Calculated properties

Q: What does ωB97M-V//ωB97X-D3(BJ) give for the gas-phase dissociation W(O)H → WH + O (remark: not checked against measurements)?
A: The D_0 is 7.10 eV.

Q: What does r2SCAN+rVV10 give for a C atom (in C4H11N2, which has no bond to the surface; bonded to 3 H and C) of reacted N,N'-dimethylacetamidine (turned into C4H11N2 (with H from the slab, with no bond to the surface)) on α-cristobalite SiO2(101) surface with 4.9 single silanol groups per nm² (θ = 0.61 nm⁻²) (remark: other products may be lower)?
A: The internuclear distance of the carbon-hydrogen bond is 1.09 Å, the d_C-C is 1.49 Å and the height above the topmost non-hydrogen atom of the adsorbate-free surface is 1.8 Å.

Q: What does DFT (r2SCAN) give for an O atom (bonded to 3 In and 1 Zn; 3.98 Å from the defect) at interstitial H (charge -1; as a hydroxyl; nearest metals Zn at 2.2 Å, In at 2.6 Å, Zn at 2.9 Å, In at 3.1 Å and In at 3.1 Å) in amorphous In-Zn-O with In:Zn = 2:1 (remark: not checked against measurements; a learned potential made the glass; the structure isn't a minimum in HSE06; it may ionize in a larger cell; metals trap two of the electrons, and in HSE06 such forms are almost never as stable as charge +1; includes a lasting rearrangement of the glass; without the cell's charged background, about 0.2 eV higher per unit of positive charge; with the core hole its sign may differ)?
A: The initial-state oxygen 1s core-electron binding energy minus its mean value in the film without defects is 0.20 eV and the change in the atom's initial-state O 1s binding energy on introducing the defect is 0.00 eV.

Task: estimate the DFT (r2SCAN) result for one H substituting for O in amorphous InGaZnO4 (remark: a learned potential made the glass; not checked against measurements; the RPA puts such levels lower in energy; leaves out sites that trap nothing; some of its traps are shallow in r2SCAN, and may ionise in a larger cell).
Answer: site-to-site standard deviation of the +1/-1 thermodynamic transition level 0.24 eV and site-to-site variation (standard deviation) of the +1/-1 level, after any energetically favorable hop at each charge 0.25 eV

Q: What does r2SCAN+rVV10 give for Hf0.5Zr0.5O2 (polar orthorhombic, Pca2_1) co-doped with Gd on 3.12% and Sc on 3.12% of cation sites, with charge-compensating vacancies on 1.56% of the O sublattice (stress-free, one Hf15Zr15GdScO63 SQS, monodomain, 1 = long axis, 3 = polarization direction with fluorite as the nonpolar reference) (remark: not checked against measurements)?
A: The piezoelectric charge constant d33 is -2.4 pm/V, the piezoelectric charge constant d31 is -1.4 pm/V, the piezoelectric charge constant d32 is -3.0 pm/V, the piezoelectric charge constant d15 is -1.9 pm/V, the piezoelectric charge constant d24 is 7.4 pm/V and the clamped-film piezoelectric coefficient d33,f along c is -3.83 pm/V.

Q: What does harmonic transition-state theory on optB88-vdW//rev-vdW-DF2 give for the reaction TaF5* + AlCl2* → TaF4* + AlCl2F* on Al-terminated Al3Ta(110) (remark: the same calculation in rev-vdW-DF2 missed its lab check on barriers)?
A: The log10 of the forward reaction rate per site in s⁻¹ at unit coverages and 200 °C is 12.0, the log10 of the forward reaction rate per site in s⁻¹ at unit coverages and 300 °C is 12.1, the log10 of the forward reaction rate per site in s⁻¹ at unit coverages and 400 °C is 12.2 and the log10 of the backward rate constant in site⁻¹ s⁻¹ at 300 °C and unit coverages is 4.4.

Q: What does rev-vdW-DF2 give for WOCl4 [I4] (remark: not checked against measurements; has imaginary modes)?
A: The harmonic ΔGf(200 °C) with respect to W(s), O2(g, 1 bar) and Cl2(g, 1 bar) is -1.027 eV atom⁻¹, the harmonic ΔGf(300 °C) with respect to W(s), O2(g, 1 bar) and Cl2(g, 1 bar) is -0.962 eV atom⁻¹ and the harmonic ΔGf(400 °C) with respect to W(s), O2(g, 1 bar) and Cl2(g, 1 bar) is -0.898 eV atom⁻¹.

Task: estimate the rev-vdW-DF2 result for Ru(chd)(CO)3 adsorbed on Al-terminated RuAl(100) (chd: 1,3-cyclohexadiene) (remark: this method missed its lab check on binding energies; an adsorbed state has a lower form, perhaps behind a barrier).
Answer: free energy of adsorption with harmonic vibrational contributions at 200 °C and 10 Pa 0.27 eV, free energy of adsorption with harmonic vibrational contributions at 300 °C and 10 Pa 0.59 eV and free energy of adsorption with harmonic vibrational contributions at 400 °C and 10 Pa 0.90 eV

Task: estimate the LAK on r2SCAN geometries result for an O atom (neighbours Zn at 2.00 Å (which has 4 O), Zn at 2.03 Å (4 O), In at 2.08 Å (4 O), In at 2.20 Å (5 O); 2.93 Å from the defect) at an O vacancy (charge 0; the missing O was bonded to 2 In and 2 Zn; nearest metals Zn at 1.8 Å, In at 1.9 Å, Zn at 2.2 Å, In at 2.5 Å and In at 2.9 Å) in amorphous phase of In-Ga-Zn-O with 2:1:2 cation stoichiometry (remark: such values missed their lab check; a learned potential made the glass; it may ionize in a larger cell).
Answer: ¹⁷O NMR quadrupolar coupling parameter C_Q -2.23 MHz and asymmetry parameter η of the electric field gradient tensor 0.88

Task: estimate the PBE0-D3(BJ) result for the gas-phase reaction ZnClI → ZnI + Cl.
Answer: BDE at 298 K 414.3 kJ/mol and molar reaction entropy Δ_rS_m at 298 K and 1 bar 132 J/(mol K)

Q: What does optB86b-vdW give for an antiparallel bilayer of WS2 in AbA CbC stacking (atomic planes listed from the bottom, A/B/C for anions and a/b/c for cations) (remark: not checked against measurements)?
A: The valence band edge Ev relative to the vacuum above the top surface is -5.560 eV and the conduction band edge with respect to the vacuum level above the slab is -4.055 eV.

Q: What does transition-state theory with Eckart tunneling on PBE0-D3(BJ)//ωB97X-D3(BJ) give for the gas-phase ligand exchange Pt(acac)2 + Si2H6 → PtH(acac) + CH3C(O)CHC(CH3)OSiH2SiH3 (acac: acetylacetonate) (remark: not checked against measurements)?
A: The log₁₀ of the rate coefficient in cm³ molecule⁻¹ s⁻¹ at 100 °C in the high-pressure limit is -26.9, the log₁₀ of the rate coefficient in cm³ molecule⁻¹ s⁻¹ at 200 °C in the high-pressure limit is -24.1, the log₁₀ of the rate coefficient in cm³ molecule⁻¹ s⁻¹ at 300 °C in the high-pressure limit is -22.4 and the log₁₀ of the rate coefficient in cm³ molecule⁻¹ s⁻¹ at 400 °C in the high-pressure limit is -21.1.

Q: What does ωB97X-D3(BJ) give for gaseous ZnHF⁻ (doublet, anion of: fluorohydridozinc)?
A: The d(Zn–H) is 1.640 Å, the d(Zn–F) is 1.888 Å and the bond angle ∠(F–Zn–H) is 121 degrees.

Q: What does DD-PBE0 on HSE06 geometries give for interstitial carbon (C_i) in 3C-SiC (3C polytype, charge 0, spin 1, about D2d symmetry, nucleus: C with 1 C at 1.37 Å and 2 Si at 1.78 Å, part of the defect and with the most spin, mean of 2 alike)?
A: The ¹³C isotropic hyperfine parameter a_iso is 15.9 MHz, the b(¹³C) (where A∥ = a + 2b) is 26.8 MHz and the net unpaired spin inside the atomic Voronoi polyhedron is 0.675 electrons.

Q: What does CCSD(T)//PBE0-D3(BJ) give for the gas-phase reaction AlMe2(Me-amd) → AlMe2 + Me-amd (Me-amd: N,N'-dimethylacetamidinato) (remark: not checked against measurements; the program warned about an electronic state)?
A: The BDE at 298 K is 519.4 kJ/mol.

Task: estimate the r2SCAN on r2SCAN+rVV10 geometries result for intact adsorbed MeCHO on amorphous Si3N4 surface with 4.3 NH2 and 4.3 NH groups per nm² (θ = 0.86 nm⁻²) (remark: one small patch, and a learned potential made the glass; the surface is metastable, as it has a lower form; at best metastable, as a reacted form is lower).
Answer: E_vac(with adsorbate) − E_vac(without adsorbate) 0.09 eV

Q: What does hybrid DFT (HSE06) give for N on O's site in amorphous In-Ga-Zn oxide (In:Ga:Zn = 1:1:2) (at an O site originally bonded to Zn at 1.97 Å, Zn at 2.07 Å, In at 2.13 Å, In at 2.29 Å) (remark: a learned potential made the glass; not checked against measurements, and a related check on crystals missed; one site in one model)?
A: The energy change on filling the oxygen vacancy from ½N2 (charge 0 before and -1 after, Fermi level at the conduction band edge, negative if favourable) is 0.43 eV and the energy change on filling the oxygen vacancy from ½N2 (charge +2 before and -1 after, Fermi level at the conduction band edge, negative if favourable) is -0.47 eV.

Task: estimate the CCSD(T)//ωB97X-D3(BJ) result for the gas-phase dissociative ionization e⁻ + CH2FCH=CH2 → allyl⁺ + F + 2 e⁻ (parent molecule: 3-fluoropropene, allyl: allyl radical).
Answer: minimum energy thermochemically required for the reaction at 0 K 12.23 eV

Q: What does hybrid DFT (HSE06) give for a pair made of substitutional boron and substitutional zinc (B_Si–Zn_Si) in Si (charge 0, spin 1/2, about Cs symmetry, nucleus: Si with 4 Si at 2.36 to 2.37 Å, 3.81 Å from the atom with the most spin, mean of 2 alike, the higher in isotropic coupling's size of 2 such) (remark: the ground state is unsure; probably depends on the cell's size)?
A: The net unpaired spin inside the atomic Voronoi polyhedron is 0.030 electrons, the s contribution to the site's PAW-sphere spin magnetisation is 0.001 electrons, the site-projected net spin of p character (PAW sphere) is 0.013 electrons and the d-orbital spin population in the atom's PAW sphere is 0.001 electrons.

Q: What does transition-state theory with Eckart tunneling on r2SCAN-D4//ωB97X-D3(BJ) give for the gas-phase silylation reaction TiCl4 + SiH4 → Ti(SiH3)Cl3 + HCl (remark: not checked against measurements)?
A: The log₁₀ of the rate coefficient in cm³ molecule⁻¹ s⁻¹ at 100 °C in the high-pressure limit is -38.1, the log₁₀ of the rate coefficient in cm³ molecule⁻¹ s⁻¹ at 200 °C in the high-pressure limit is -32.7, the log₁₀ of the rate coefficient in cm³ molecule⁻¹ s⁻¹ at 300 °C in the high-pressure limit is -29.1 and the log₁₀ of the rate coefficient in cm³ molecule⁻¹ s⁻¹ at 400 °C in the high-pressure limit is -26.5.

Task: estimate the ωB97X-D3(BJ) result for gaseous CHBrI2 (name: bromodiiodomethane).
Answer: Hirshfeld atomic charge of C -0.10 e, Hirshfeld atomic charge of H 0.06 e, Hirshfeld atomic charge of Br -0.01 e and net charge on each I atom from Hirshfeld population analysis 0.03 e

Q: What does RPBE-D3//r2SCAN+rVV10 give for N,N'-dimethylacetamidine adsorbed on hydroxylated α-Al2O3(0001), with 15.3 bridging OH per nm² (non-dissociative adsorption, θ = 0.73 nm⁻²) (remark: not checked against measurements)?
A: The binding energy to the surface (negative if bound) is -0.91 eV.

Task: estimate the transition-state theory on HSE06-D3(BJ)//r2SCAN+rVV10 result for MoO2Cl2 adsorbed on a full inhibitor layer of acetic acid (bound by AcOH + OH* → C2H3O2* + H2O; 4.5 per nm²) on hydroxylated m-ZrO2(-111), bridging OH coverage 4.5 nm⁻² (A = 1.33 nm² per cell) (remark: not checked against measurements; with estimated vibrations).
Answer: molecular desorption activation energy from the local Arrhenius slope at 400 °C 1.93 eV, log10(k_des/s⁻¹) for molecular desorption at 250 °C 0.1, log10(k_des/s⁻¹) for molecular desorption at 400 °C 4.2 and log10(k_des/s⁻¹) for molecular desorption at 550 °C 6.8

Task: estimate the BEEF-vdW on rescaled rev-vdW-DF2 geometries result for the Sn_Rh defect 4.0 Å below the Rh(110) surface (remark: the same calculation in rev-vdW-DF2 missed its lab check on pure metals).
Answer: ΔE_sub for host + α-Sn(s) → Sn-substituted host + Rh(s) -0.74 eV

Task: estimate the r2SCAN+rVV10 result for Al_3 cluster supported on a WSe2 monolayer (most stable structure located, not reacted with the substrate) (remark: this method missed its lab check).
Answer: energy per atom relative to the bulk metal 2.01 eV and Eb/n relative to isolated gas-phase atoms (positive = bound) 1.73 eV

Q: What does hybrid DFT (HSE06) give for O interstitial in amorphous In-Ga-O (In:Ga = 1:1) (at a site where it rests at charge 0 as a peroxide ion, with O bonded to Ga at 1.96 Å, Ga at 2.01 Å, and O bonded to Ga at 1.89 Å, Fermi level at the conduction band minimum, against ½O2) (remark: a learned potential made the glass; not checked against measurements, and a related check on crystals missed; a single hole may be bound too weakly; one site in one model)?
A: The E_f (q = -1) is 0.48 eV.

Q: What does hybrid DFT (HSE06) give for an N dangling bond (backed by two Si) near the interface of Si3N4 on Si(001) (4.4 Å into the amorphous Si3N4 from interface 1, total charge 0, reaction: N• + H2 → N-H + H) (remark: one path at one site in one model; not checked against measurements)?
A: The energy of the transition state with respect to the neutral dangling bond plus free H2 is 0.68 eV and the E(separated products) − E(separated reactants) is -0.08 eV.

Task: estimate the r2SCAN on r2SCAN+rVV10 geometries result for a surface Si atom (bonded to Co and Si, and to 2 O of the adsorbate; 0.4 Å above the adsorbate-free surface's top heavy atom) beside reacted O3 (split into 2 × O (on Si) and O (on Co and Si)) on bare CoSi2(111), ending in a Si-Co-Si trilayer (coverage 0.91 per nm²) (remark: other products may be lower).
Answer: ground-state partial charge on Si from Bader analysis 1.78 e and Bader charge on Si in the core-hole state, including the charge of the hole 1.35 e

Task: estimate the DFT (r2SCAN) result for tantalum at the Σ7 (321)[-111] symmetric tilt grain boundary in body-centered cubic molybdenum (solute coverage of one atom per 0.93 nm²) (remark: only its sign was checked against measurements).
Answer: Rice-Wang ΔW_sep per solute, most favorable free-surface site on either side of the fracture (< 0 embrittling) 0.19 eV and change in the Griffith work of interfacial separation due to the solute (most stable site on either fracture surface) 0.03 J m⁻²

Q: What does PBEsol on r2SCAN geometries give for the ISF lying in the (111) plane of Au [Fm-3m] (3% compressive strain normal to the plane, including the work done against the constant normal stress) (remark: not checked against measurements)?
A: The planar fault energy is 59.2 mJ/m².

Q: What does DFT (LDA) give for Ce-doped polar orthorhombic HfO2 (Pca2₁) with Ce on 6.25% of cation sites (film orientation (001), biaxial strain -2%, alloy model: one Hf30Ce2O64 SQS, domain state: single, tensor axes: 1 = long axis, 3 = P direction from the fluorite reference) (remark: not checked against measurements)?
A: The piezoelectric strain coefficient d33,f of a clamped thin film, normal to the film plane is -2.40 pm/V.

Task: estimate the DFT (PBEsol) result for In and Y co-doped wurtzite AlN (8.33% and 8.33% of cation sites, respectively) (0 GPa, Al40In4Y4N48 quasirandom supercell, single configuration, one polar domain) (remark: the same calculation in r2SCAN+rVV10 missed its lab check).
Answer: piezoelectric charge constant d33 7.8 pm/V, piezoelectric charge constant d31 -3.3 pm/V, piezoelectric charge constant d15 -4.3 pm/V and clamped-film piezoelectric coefficient d33,f along c 5.34 pm/V